Calculated properties

Calculations on monoclinic InTl3Rb2Br6 [C2/m] with r2SCAN+rVV10 yield an energy separation ΔE to the next valence band of 0.91 eV.
With r2SCAN+rVV10, we obtain for monoclinic AuRbBr2Cl2 [C2/c] an energy separation ΔE to the next valence band of 0.00 eV.
Calculations on trigonal SnHg3Te2F6 [P-3m1] with r2SCAN+rVV10 yield an energy separation ΔE to the next valence band of 0.00 eV.
Calculations on Rb3Mg2SnCl9 [P-3m1] with r2SCAN+rVV10 yield an energy separation ΔE to the next valence band of 1.35 eV.
With r2SCAN+rVV10, we obtain for Ba6PN2F3 [C2/m] an energy separation ΔE to the next valence band of 0.02 eV.
With r2SCAN+rVV10, we obtain for triclinic GeTeCl [P-1] an energy separation ΔE to the next valence band of 0.73 eV.
Calculations on monoclinic ReSr2NaO6 [P21/c] with r2SCAN yield an energy separation ΔE to the next valence band of 0.00 eV.
Calculations on monoclinic Be2MgRb2Se4 [C2/m] with r2SCAN yield an energy separation ΔE to the next valence band of 0.09 eV.
With r2SCAN+rVV10, we obtain for Ga2TeSeS [Cc] an energy separation ΔE to the next valence band of 0.89 eV.
Calculations on SbCl3F2 [I-4] with r2SCAN+rVV10 yield an energy separation ΔE to the next valence band of 0.01 eV.
Calculations on triclinic WS8Cl6 [P-1] with r2SCAN+rVV10 yield an energy separation ΔE to the next valence band of 0.24 eV.
Calculations on Ag2Zn(CO3)2 [C2/m] with r2SCAN yield an energy separation ΔE to the next valence band of 0.03 eV.
With r2SCAN, we obtain for chalcopyrite GaAgSe2 [I-42d] an energy separation ΔE to the next valence band of 0.19 eV.
With r2SCAN+rVV10, we obtain for monoclinic SnLiRbSe3 [P21/m] an energy separation ΔE to the next valence band of 0.24 eV.
With r2SCAN, we obtain for BaAg2Ta2O7 [I4/mmm] an energy separation ΔE to the next valence band of 0.17 eV.
Calculations on rhombohedral TmTlLi2Cl6 [R-3] with r2SCAN+rVV10 yield an energy separation ΔE to the next valence band of 0.52 eV.
Calculations on Rb2K3CuAs2 [P63/mmc] with r2SCAN+rVV10 yield an energy separation ΔE to the next valence band of 0.00 eV.
With r2SCAN, we obtain for tetragonal PtZnTeO6 [P42nm] an energy separation ΔE to the next valence band of 0.00 eV.
With r2SCAN+rVV10, we obtain for Na8OBr3Cl3 [R-3m] an energy separation ΔE to the next valence band of 0.00 eV.
Calculations on tetragonal Al2Sm2SrO7 [I4/mmm] with r2SCAN yield an energy separation ΔE to the next valence band of 0.00 eV.
Calculations on orthorhombic Pb3Li14K2O14 [Immm] with r2SCAN yield an energy separation ΔE to the next valence band of 0.00 eV.
With r2SCAN+rVV10, we obtain for tetragonal ordered Hg0.5Cd0.5I2 [P-4m2] an energy separation ΔE to the next valence band of 0.00 eV.
Calculations on elpasolite Rb2KGaF6 [Fm-3m] with r2SCAN yield an energy separation ΔE to the next valence band of 0.00 eV.
With r2SCAN, we obtain for orthorhombic ZnAg2F4 [Pbam] an energy separation ΔE to the next valence band of 0.00 eV.
Calculations on monoclinic InLiI4 [P21/c] with r2SCAN+rVV10 yield an energy separation ΔE to the next valence band of 0.00 eV.
With r2SCAN+rVV10, we obtain for monoclinic Y2CaSe4 [P2/m] an energy separation ΔE to the next valence band of 0.01 eV.
Calculations on Li2PbHgF8 [C2/m] with r2SCAN yield an energy separation ΔE to the next valence band of 0.98 eV.
With r2SCAN, we obtain for tetragonal Mg2SrBaF8 [I-4] an energy separation ΔE to the next valence band of 0.00 eV.
With r2SCAN, we obtain for rhombohedral K2ThB2O6 [R-3m] an energy separation ΔE to the next valence band of 0.26 eV.
With r2SCAN+rVV10, we obtain for tetragonal NH4AlF4 [P42/mbc] an energy separation ΔE to the next valence band of 0.00 eV.
With r2SCAN, we obtain for cubic SnPtS [P213] an energy separation ΔE to the next valence band of 0.20 eV.
Calculations on CsK2LiH4 [Cmcm] with r2SCAN yield an energy separation ΔE to the next valence band of 0.00 eV.